Calculated properties

| crystal | symmetry | system | theory | remark | result |
|---|---|---|---|---|---|
| 4H-SiC | - | iridium-for-silicon substitution, ground-state structure at each charge state q | DD-r2SCAN | not checked against measurements | relaxation volume (charge 0) 6.1 Å³; slope of the formation energy with tensile biaxial strain in the (001) plane (charge 0) -104 meV/%; slope of the formation energy with tensile strain under uniaxial stress along [100] (charge 0) -42 meV/% |
| monoclinic HfO2 | - | nitrogen-for-oxygen substitution next to a strontium-for-hafnium substitution, defect charge +3, O site with CN = 3, C1 point symmetry | RPBE at r2SCAN's lattice | - | mean distance from N to 2 O neighbours (for the defect's N) 1.283 Å |
| the aqueous equilibrium [Ce(H2O)8]³⁺ + F⁻ ⇌ [CeF(H2O)7]²⁺ + H2O | - | - | ωB97M-V/SMD//B3LYP-D4 with 12 explicit outer waters | this method missed its lab check; the method's mean absolute error on like measurements is 1.8 log units; a structure keeps a stray imaginary mode | log10 of the binding constant at 25 °C 3.2; standard Gibbs energy of reaction at 25 °C -18.0 kJ/mol |
| gas-phase reaction SiMe3(iBu) → SiMe3 + iBu | - | - | a collision-limit estimate on r2SCAN-D4//PBE0-D3(BJ) | not checked against measurements | log10 of an upper bound on the high-pressure rate constant in s⁻¹ (200 °C) -17.1; log10 of an upper bound on the high-pressure rate constant in s⁻¹ (300 °C) -10.6; log10 of an upper bound on the high-pressure rate constant in s⁻¹ (400 °C) -6.0 |
| am-InGaZnO4 | - | Ga atom (bonded to 4 O at 1.85 to 1.89 Å), quenched structure 1, no defects | HSE06 on r2SCAN geometries | such values missed their lab check; a learned potential made the glass | quadrupole coupling C_Q of ⁷¹Ga 13.1 MHz |
| AlN | - | interstitial nitrogen, ground-state structure at each charge state q | HSE06 | not checked against measurements | transition level above valence band (0/-1) 2.69 eV; pressure coefficient of the transition level's height above the valence band (0/-1) -5 meV/GPa; pressure coefficient of the transition level's depth below the conduction band (0/-1) 49 meV/GPa |
| NiAl3 | Pnma, No. 62 | nitrogen interstitial defect | LAK + defect scattering theory | not checked against measurements | residual resistivity in the dilute limit (averaged over directions) 29.0 μΩ cm per at.% |
| a-Ga-Zn-O (Ga:Zn = 2:1) containing an H_i defect | - | 168-atom model no. 8 | HISS | a learned potential made the glass; not checked against measurements | transition level below conduction band (+1/-1, between each charge's most stable site, counting only the hydride at -1) 0.24 eV; transition level below conduction band (+1/-1, between each charge's most stable site) 0.27 eV |
| non-crystalline In–Ga–Zn oxide with [In]:[Ga]:[Zn] = 1:3:2 | - | O atom (of a hydroxyl; neighbours Ga at 1.99 Å (which has 5 O), Ga at 2.00 Å (4 O), In at 2.44 Å (6 O); H at 0.970 Å; 0.97 Å from the defect) at interstitial H (charge +1; as a hydroxyl; nearest metals Ga at 2.5 Å, Ga at 2.6 Å, In at 2.9 Å, In at 3.3 Å and Zn at 3.5 Å), broadening of 1 eV, energy axis shifted so the ZnO peak matches experiment | LAK with a full core hole on r2SCAN geometries | not checked against measurements; a learned potential made the glass | peak cross-section of the O K-edge absorption (1st of 2 peaks) 1.33 Mb; peak cross-section of the O K-edge absorption (2nd of 2 peaks) 0.43 Mb |
| fcc Ir(111) / 4 atomic planes of Mo2N (fcc metal with ordered N in half of its octahedral holes)(001) / fcc Ir(111) junction | - | bottom-to-top order, 17:6:17 commensurate interface supercell (surface cells per layer), max. strain 2.1%, layer-to-layer twist of close-packed rows 4°, then 4°, top and bottom electrodes aligned | PBEsol | the same calculation in r2SCAN missed its lab check; an idealized interface; a layer is distorted or partly rebuilt; a lower structure may exist | work of adhesion (between the Mo2N and the upper Ir) 4.35 J/m² |
| clean (110) facet of Mo | - | ethanol adsorbed, simulation cell cross-section 1.12 nm² | transition-state theory on rev-vdW-DF2//r2SCAN+rVV10 | this method missed its lab check on desorption | Arrhenius activation energy of molecular desorption (250 °C) 0.83 eV; log10 of the rate constant of molecular desorption in s⁻¹ (150 °C) 6.8; log10 of the rate constant of molecular desorption in s⁻¹ (250 °C) 8.7; log10 of the rate constant of molecular desorption in s⁻¹ (350 °C) 10.0; log10 of the rate constant of molecular desorption in s⁻¹ (450 °C) 10.8 |
| the reaction HBr* → Br* + H* on Al/Sc-terminated Al3Sc(111) | - | - | RPBE//rev-vdW-DF2 | not checked against measurements | reaction energy (each species adsorbed separately) -1.71 eV |